Simulation summary

Li3B2N2 (space group Immm), (001) surface by r²SCAN+rVV10 -> electron work function 3.04 eV
ScPt6Zn (space group P4/mmm), (112) surface by DFT-r2SCAN -> electron work function 4.96 eV
Al5Ge (space group Cmmm, #65), (110) face by DFT-r2SCAN -> electron work function 4.37 eV
LaPtN (space group P42/mmc, #131), (102) face by DFT-r2SCAN -> electron work function 2.89 eV
TiAu12 (space group Im-3, #204), (100) face by DFT-r2SCAN -> electron work function 5.05 eV
Pt9Si2As6 (space group Fm-3m, #225), (311) face by r²SCAN+rVV10 -> electron work function 4.88 eV
Ti3CuSi3 (space group Cmcm, #63), (001) face by DFT-r2SCAN -> electron work function 4.24 eV
ScNiAl (space group Pnma), (112) surface, no spin by DFT-r2SCAN -> electron work function 4.06 eV